monolayer of SnS-type SiGeTe2 whose upper sublayer holds Si and Te and whose lower sublayer holds Ge and Te, uniform polarization reversal at fixed lattice
functional: r2SCAN meta-GGA
remark: not checked against measurements; the gap closes away from the polar form, so it's sensitive to the k-mesh
switching energy barrier: 166.54 meV per 4-atom cell

SnS-type SnGeSSe monolayer with Ge and S on top and Sn and Se on the bottom, uniform polarization reversal at fixed lattice
functional: r2SCAN meta-GGA
remark: not checked against measurements
switching energy barrier: 633.67 meV per 4-atom cell